Simulation summary

r2SCAN + spin-orbit coupling gives holes in CaCuScTe2Se in Cmcm (remark: The undoped crystal's own electrons and holes change the coefficient by 10 μV/K or more up to 10¹⁸ per cm³ at 600 K and up to 10¹⁹ at 900 K, and the second set's often at heavier doping and lower temperature too. Those values hang on the gap, and on giving electrons and holes the same relaxation time. r2SCAN usually makes a gap too narrow. HSE06 gives these bands a gap of 0.84 eV) a peak thermoelectric power factor per relaxation time at 300 K of 4.1 ×10¹⁰ W/(m K² s), a peak thermoelectric power factor per relaxation time at 600 K of 13 ×10¹⁰ W/(m K² s) and a peak thermoelectric power factor per relaxation time at 900 K of 24 ×10¹⁰ W/(m K² s).
r2SCAN+rVV10 gives ScSiSe3 in R-3 (absolute temperature 300 K) a median group velocity of heat-carrying phonons along the direction of highest thermal conductivity of 2.2 km s⁻¹ and a median lifetime of phonons carrying heat along the best-conducting direction of 22 ps.